Simulation summary

Task: estimate the r2SCAN+rVV10 result for an N atom (in C6H23HfN6Ti; bonded to 2 H, Hf and Ti) of the adsorbed product of the step Hf-N-H* + Ti(NMe2)4 → Hf-N-Ti(NMe2)3* + HNMe2 (earlier: HfCl4 binds at N-H and loses Cl as HCl, then NH3 replaces the grafted group's Cl with NH2, releasing HCl (three times)) on β-Si3N4(0001) with 6.0 NH2 and 6.0 NH per nm² (coverage 0.67 per nm²) (remark: the product may have lower forms).
Answer: bonded N–H distance 1.01 Å, bonded N–Hf distance 2.18 Å, bonded N–Ti distance 2.38 Å and vertical position with respect to the top non-H surface atom prior to adsorption 2.5 Å

Q: What does r2SCAN+rVV10 give for an N atom (in C16H42N4Zr; bonded to H, 2 C and Zr) of reacted Zr(NEt2)4 (turned into C16H42N4Zr (with H2 from the slab, on O)) on α-cristobalite SiO2(101) with 4.9 single silanols per nm² (coverage 0.61 per nm²) (remark: other products may be lower)?
A: The bonded N–H distance is 1.02 Å, the N-C bond length (min) is 1.49 Å, the longest N-C bond distance is 1.50 Å, the bonded N–Zr distance is 2.41 Å and the vertical position with respect to the top non-H surface atom prior to adsorption is 2.0 Å.

Task: estimate the r2SCAN+rVV10 result for a surface N atom (bonded to H and Al, and to Al of the adsorbate; accepting an H bond from N; 0.2 Å below the adsorbate-free surface's top heavy atom) beside the adsorbed product of the step N-H* + N-AlMe2* → (N)2AlMe* + CH4 (earlier: AlMe3 monomer binds at N-H and loses Me as CH4) on AlN (101̄0) face with all top aluminum sites singly occupied by NH₂ and all top nitrogen sites singly occupied by hydrogen (coverage 1.08 per nm²) (remark: the product may have lower forms).
Answer: bonded N–H distance 1.02 Å, bonded N–Al distance 1.85 Å, surface–adsorbate N–Al bond length 1.91 Å and acceptor···H separation in the H bond accepted from N–H 1.93 Å

Q: What does r2SCAN+rVV10 give for a surface N atom (bonded to H and Ga, and to Hf of the adsorbate; accepting an H bond from N, donating an H bond to N; level with the adsorbate-free surface's top heavy atom) beside the adsorbed product of the step N-H* + HfCl4 → N-HfCl3* + HCl on GaN (101̄0) face with all top gallium sites singly occupied by NH₂ and all top nitrogen sites singly occupied by hydrogen (coverage 1.01 per nm²) (remark: the product may have lower forms)?
A: The bonded N–H distance is 1.03 Å, the bonded N–Ga distance is 1.89 Å, the surface–adsorbate N–Hf bond length is 1.94 Å, the acceptor···H separation in the H bond accepted from N–H is 2.30 Å and the donated H-bond length (H···N) is 2.06 Å.